Calculated properties

Formula  System  Functional  Remark  Result
silicon (Si)  C(Si)–Bi(Si) pair, charge 0, spin 1/2, about C3v symmetry, nucleus: Si with 4 Si at 2.35 to 2.36 Å, 8.14 Å from the atom with the most spin, mean of 3 alike  DFT-HSE06  the isotropic part lacks core polarization  principal ²⁹Si hyperfine value (smallest in size) -17.2 MHz; principal ²⁹Si hyperfine value (middle in size) -18.0 MHz; principal ²⁹Si hyperfine value (largest in size) -21.3 MHz
rutile titanium dioxide  Mg(Ti)–Al(Ti) pair, charge 0, spin 1/2, about C1 symmetry, nucleus: O with 3 Ti at 1.92 to 2.03 Å, 2.98 Å from the atom with the most spin  DD-PBE0 on HSE06 geometries  a lower, rearranged state exists  isotropic ¹⁷O hyperfine coupling a -4.06 MHz; axial ¹⁷O hyperfine coupling b (A∥ = a + 2b) -6.26 MHz; quadrupole coupling eQVzz/h of ¹⁷O 1.63 MHz; net spin on the atom (in its Voronoi cell) 0.036 electrons
monoclinic zirconia  Sr(Zr)–Ge(Zr) pair, charge -1, spin 1/2, about C1 symmetry, nucleus: Sr with 7 O at 2.29 to 2.57 Å, part of the defect, 4.45 Å from the atom with the most spin  PBEsol on HSE06 geometries  this charge is never the stable one; the sign means little, as η is near 1  quadrupole coupling eQVzz/h of ⁸⁷Sr -81.3 MHz
the gas-phase ligand exchange Pt(CH3)2(cod) + SiH2I2 → Pt(CH3)(cod)I + SiH2ICH3  cod: 1,5-cyclooctadiene  PBE0-D3(BJ)//ωB97X-D3(BJ)  not checked against measurements  reaction enthalpy at 298 K -83.7 kJ/mol